Computed values

| Crystal | Symmetry | System | Functional | Remark | Substitution energy [eV] |
|---|---|---|---|---|---|
| Pd3In7 | Im-3m, no. 229 | arsenic-for-palladium substitution (As_Pd), sublattice concentration 1/12 | r2SCAN+D3(BJ) | doubtful: it includes the strain energy of another functional's geometry | 2.10 |
| BaLaRu2Ge2 | P4mm, no. 99 | platinum-for-ruthenium substitution (Pt_Ru), sublattice concentration 1/8 | MACE-MPA-0 (machine-learned potential) | - | -0.68 |
| CoAl5 | I4/mcm | Mn substituting for Co, 1 in 4 | PET-OMat-S (machine-learned potential) | - | 0.96 |
| Ba3Ta2O7 | I4/mmm, no. 139 | yttrium-for-tantalum substitution (Y_Ta), sublattice concentration 1/4 | DFT (PBEsol) | - | -2.28 |
| HfGe5N8 | R-3m, no. 166 | oxygen-for-nitrogen substitution (O_N) (next to 4 Ge), sublattice concentration 1/16 | DFT-LDA | doubtful: it includes the strain energy of another functional's geometry | -1.47 |
| monoclinic FeAsO4 | P21/c | Ti substituting for Fe, 1 in 8 | r2SCAN+rVV10 | not the ground state; doubtful: it includes the strain energy of another functional's geometry | -4.54 |
| Heusler TiCo2Al | Fm-3m | Zr substituting for Ti, 1 in 8 | MACE-MPA-0 (machine-learned potential) | - | 0.58 |
| Mn3GeC | I4/mcm, no. 140 | oxygen-for-carbon substitution (O_C), sublattice concentration 1/8 | r2SCAN meta-GGA | doubtful | -2.16 |
| IrAsTe | P2_13, no. 198 | selenium-for-arsenic substitution (Se_As), sublattice concentration 1/8 | DFT (PBEsol) | - | 0.68 |
| TaWS3Se | P1, no. 1 | bismuth-for-selenium substitution (Bi_Se) (next to 2 Ta and 1 W), sublattice concentration 1/4 | HSE06+D3(BJ) | doubtful: it includes the strain energy of another functional's geometry | 1.61 |
| NbMo3S4Se4 | Pmm2 | Cl substituting for S (next to 3 Mo), 1 in 16 | r2SCAN+D3(BJ) | - | 0.23 |
| magnesium carbodiimide (MgCN2) | P6_3/mmc, no. 194 | indium-for-magnesium substitution (In_Mg), sublattice concentration 1/18 | DFT-LDA | doubtful: it includes the strain energy of another functional's geometry | 4.10 |
| orthorhombic Ba2SiO4 | Pnma | Y substituting for Ba (7-fold site), 1 in 8 | WC | doubtful: it includes the strain energy of another functional's geometry | 1.31 |
| Y2Ni4ZnGe3 | C222 | Al substituting for Ni (site 2 of 3), 1 in 12 | r2SCAN meta-GGA | - | 0.04 |
| L12 TaIr3 | - | scandium-for-tantalum substitution (Sc_Ta), sublattice concentration 1/8 | vdW-DF | doubtful: it includes the strain energy of another functional's geometry | -0.41 |
| FrRbMnF5 | Pmmm, no. 47 | cobalt-for-manganese substitution (Co_Mn), sublattice concentration 1/4 | r2SCAN meta-GGA | - | 2.75 |
| MnCrF5 | C2/c, no. 15 | gallium-for-manganese substitution (Ga_Mn), sublattice concentration 1/4 | r2SCAN+rVV10 | doubtful: it includes the strain energy of another functional's geometry | 2.11 |
| perovskite O3RbU | - | potassium substitutional on rubidium, 1 in 8 | HSE06 hybrid DFT | - | -0.18 |
| In2GaAl3Sb6 | Pm, no. 6 | silicon-for-antimony substitution (Si_Sb) (site 4 of 6), sublattice concentration 1/24 | DFT (PBEsol) | doubtful | 0.85 |
| Au7AgIn6Sn2 | Pmm2 | Bi substituting for Sn (next to 2 Ag and 5 Au), 1 in 4 | HSE06 hybrid DFT | doubtful | 0.12 |
| Ti5Al2C2N | R-3m | Hf substituting for Ti (next to 3 C), 1 in 20 | AM05 | doubtful: it includes the strain energy of another functional's geometry | 0.30 |
| HfCrFeAl | F-43m | Os substituting for Fe, 1 in 8 | MS-PBEl | doubtful: it includes the strain energy of another functional's geometry | -0.58 |
| SrTi4O8 | R-3m, no. 166 | yttrium-for-strontium substitution (Y_Sr), sublattice concentration 1/4 | HSE06 hybrid DFT | - | -0.19 |
| pyrite-type GeN2 | - | carbon-for-nitrogen substitution (C_N), sublattice concentration 1/16 | MACE-MPA-0 (machine-learned potential) | - | 0.56 |